NbGeTe4, neutral Ge vacancy in a sheet, 36-atom cell | GGA-PBEsol | height difference Δz between the highest and lowest atoms 7.404 Å | average outward movement of the atoms coordinating the defect site -0.025 Å | maximum host-atom displacement 0.256 Å
CsBH₄, (001)-oriented film, thickness ≈ 14 Å, indices referred to the ordered cell, Cl substituted for the outermost H | GGA-PBEsol | height difference Δz between the highest and lowest atoms 13.60 Å | distance from a substituted site to the nearest host atom in the film 1.791 Å
Pt₃TaTeSe₇, Ta_{Pt}⁰ (next to 6 Se) in a sheet, cell size N_atoms = 36 | r²SCAN | height difference Δz between the highest and lowest atoms 3.659 Å | average outward movement of the atoms coordinating the defect site 0.114 Å | maximum host-atom displacement 0.803 Å
CaHI in P4/nmm, sheet, 3 layers | HSE06+D3 (remark: doubtful: the cell may not be fully relaxed) | height difference Δz between the highest and lowest atoms 23.35 Å | average layer spacing d_avg 8.872 Å
Ge₂SeTe in Pmc2₁, orthorhombic, two-dimensional structure, thickness of 3 layers | r2SCAN+rVV10 (remark: doubtful: the cell's symmetry or starting geometry may have kept it from a lower structure) | height difference Δz between the highest and lowest atoms 14.83 Å
PdGeSe₄, V_{Ge}⁰ in a sheet, cell size N_atoms = 36 | r²SCAN | height difference Δz between the highest and lowest atoms 3.149 Å | average outward movement of the atoms coordinating the defect site -0.329 Å | maximum host-atom displacement 1.214 Å
Mo5Se8Te2, neutral Te-on-Se antisite (site 4 of 8) in a sheet, 30-atom cell | r²SCAN | height difference Δz between the highest and lowest atoms 3.849 Å | average outward movement of the atoms coordinating the defect site 0.005 Å | maximum host-atom displacement 0.073 Å
HoSI in Pmmn, orthorhombic, two-dimensional structure, 1-layer | rVV10 | height difference Δz between the highest and lowest atoms 6.709 Å | lattice constant a 4.228 Å